the reaction RuO(C6H6)* → RuO* + C6H6* on Ru(10-11) was studied in rev-vdW-DF2 (remark: close to its periodic image, so may depend on the cell's size), where its Ru-C bond length in the transition state (breaking bond) equals 2.58 angstrom, its imaginary frequency of the transition state (magnitude, rigid slab) equals 77 cm⁻¹, its Bader charge on the adsorbate in the transition state (net) equals -1.04 e and its zero-point energy contribution to the forward activation barrier equals -0.02 eV.